DFT results

Within r2SCAN+rVV10, initially bare wurtzite ZnO(10-10), after replacing 3.0 O per nm² by 2 F each (1.34 nm² cell) (remark: from a provisional projection) is found to have a F-Zn ICOHP (avg.), added F attached to 3 Zn of -1.20 eV and an ICOBI-derived mean bond order of F–Zn bonds formed by added F having 3 Zn in the first coordination shell of 0.12.